First-principles data

When the (11-20) surface of IrCo3Ni2 (P3m1) (5.1 Å film) is calculated with PBEsol, the E_surf is 2.8 J/m².

We ran PBEsol on the (110) surface of RhCo2Al3 (P4/mmm) (6.1 Å film) and found that its work function Φ is 4.9 eV.

When a (110)-oriented surface of AuPd3Fe2 (P4/mmm) (5.8 Å thick) is calculated with HSE06, the work function Φ is 4.6 eV.

When Ni-site Co (site 5 of 5) in Ni12PtSb3 (P4/mmm) (Co doping level: 8.33%) is calculated with r²SCAN (remark: doubtful: the cells may be in different spin or electronic states, so their differences needn't come from the stated change), the near-Fermi-level density of states (DOS, window half-width ≈ 0.4 eV) is 0.882 states/eV per atom.

We ran PBEsol on MnMgGe (P4/nmm) and found that its heat of formation is -0.2 eV per atom.

We ran r2SCAN+rVV10 on a (100)-oriented surface of CuBa2O3 (Immm) (9.4 Å thick) and found that its E_surf is 1.5 J/m².

We ran SevenNet-0 (machine-learned potential) on TaLaCa2O6 (C2/m) and found that its modulus of rigidity (Hill average) is 48.13 GPa, its Young's modulus (Voigt–Reuss–Hill average) is 127.8 GPa, its polycrystalline Poisson's ratio ν (Hill average) is 0.328, its speed of sound (longitudinal, polycrystalline) is 5.763 km s⁻¹, its transverse sound velocity v_t of the polycrystalline aggregate is 2.918 km s⁻¹ and its θ_D^el is 398.7 K.

We ran rev-vdW-DF2 on bromine monochloride (Cmcm) and found that its volume per atom is 28 Å3/atom.

We ran HSE06 on a neutral Ga-on-P antisite in GaAlNP (Pmn21) (32-atom cell, from the pure elements) (remark: doubtful: it includes the strain energy of another functional's geometry) and found that its E_form is 2.6 eV.

When Cr3Fe (R-3m) is calculated with MS1, the near-Fermi-level density of states (DOS, window half-width ≈ 0.2 eV) is 0.839 states/eV per atom, the average Fermi velocity is 4.015 10⁵ m/s, the spin polarisation near the Fermi level is 29.55 % and the largest atomic spin magnetic moment is 1.768 Bohr magnetons.

When the neutral H interstitial in Cr2ScRbO8 (C2/m) (48-atom supercell) is calculated with DD-RSH-CAM, the calculated HOMO-LUMO gap is 5.280 eV, the M_tot per cell is 1 Bohr magnetons and the largest atomic spin magnetic moment is 1.196 Bohr magnetons.

When a neutral Ru vacancy in RuRh2 (P-3m1) (27-atom cell) is calculated with PBEsol, the near-Fermi-level density of states (DOS, window half-width ≈ 0.4 eV) is 1.157 states/eV per atom.

We ran sX-LDA on CsHgFCl2 (P21/m) and found that its CBM effective mass is 0.49 mₑ.

We ran WC on Cu-site Hf in chalcopyrite copper indium sulfide (I-42d) (1 out of 8) (remark: doubtful: it includes the strain energy of another functional's geometry) and found that its substitution energy is 0.7 eV.

When Ga6PNAs3Sb (Pm) is calculated with HSE06, the calculated E_g is 0.0 eV.

When Si-site Ga (next to 2 Hf, 2 Mo and 2 Pt) in Pt4MoHfSi6 (Pm) (1 out of 12) is calculated with HSE06, the near-Fermi-level density of states (DOS, window half-width ≈ 0.4 eV) is 0.230 states/eV per atom.

When a (010)-oriented surface of ZnCdO2 (Pna21) (10.3 Å thick) is calculated with MACE-MPA-0+D3(BJ) (machine-learned potential), the E_surf is 1.0 J/m².

When Ba4N2BrI (C2/m) is calculated with HSE06, the calculated E_g is 2.0 eV.

When InAl4P4Sb (R3m) is calculated with HSE06, the calculated widest band gap in the vicinity of the Fermi level is 0.924 eV and the calculated HOMO-LUMO gap is 0.924 eV.

When Hf-site Zr in TaHfGe (I4/mmm) (Zr doping level: 25%) is calculated with r²SCAN, the a-axis lattice constant is 3.857 Å, the unit-cell parameter c is 14.78 Å, the average bond length at the dopant site (5 nearest neighbors) is 2.794 Å and the ΔV_atom/V_atom is 0.614 %.

When Ca substituting for Mg in geikielite (MgTiO3) (R-3) (1 in 14) is calculated with HSE06, the substitution energy is -0.3 eV.

We ran r²SCAN on a (100)-oriented surface of LiNaSeO4 (I-4) (10.5 Å thick) and found that its calculated E_g is 4.7 eV.

We ran HSE06+D3 on NbSeSI2 (P-1) and found that its volume per atom is 30 Å3/atom.

When a thin film exposing the (001) face of AuPtHf2 (film thickness ~13 Å, plane indexed on the ordered lattice) is calculated with r²SCAN, the near-Fermi-level density of states (DOS, window half-width ≈ 0.2 eV) is 0.557 states/eV per atom.